| Formula | System | Method | Remark | Result |
|---|---|---|---|---|
| sapphire (aluminum oxide) | nearest-neighbor Ca<sub>Al</sub>–F<sub>O</sub> pair, charge -1, spin 1/2, about C1 symmetry, nucleus: O with 4 Al at 1.86 to 1.99 Å, 1.88 Å from the atom with the most spin | r2SCAN on HSE06 geometries | this charge is never the stable one | eQV_zz/h at the ¹⁷O nucleus 1.98 MHz; net unpaired spin inside the atomic Voronoi polyhedron 0.066 electrons |
| monoclinic hafnia | nearest-neighbor Zr<sub>Hf</sub>–O<sub>i</sub> pair, charge +1, spin 1/2, about C1 symmetry, nucleus: O with 1 O at 1.37 Å, 1 Zr at 2.18 Å and 2 Hf at 2.58 to 2.78 Å, part of the defect and with the most spin | PBEsol on HSE06 geometries | this charge is never the stable one; the sign means little, as η is near 1 | eQV_zz/h at the ¹⁷O nucleus 12.5 MHz |